First-principles data

| Crystal | Space group | System | Theory | Result |
|---|---|---|---|---|
| Zr6N | P-31m | (2-1-11) surface | r2SCAN+rVV10 | surface formation energy 1.98 J/m^2 |
| PrMgGe | P4/nmm | - | r2SCAN | crystal density 5.47 g/cm^3; formation energy with respect to competing phases 36 meV per atom; DOS at the Fermi level 0.37 per eV per atom |
| Rb₂InGe₄As₇ (100) | Pmn2₁ | - | r2SCAN+rVV10 | surface formation energy 0.33 J/m^2 |
| Y₂Hf₂N₃ | R3̄m | - | r2SCAN+rVV10 | crystal density 9.23 g/cm^3; formation energy with respect to competing phases 123 meV per atom; energy of cohesion 6.87 eV atom⁻¹; DOS at the Fermi level 0.43 per eV per atom |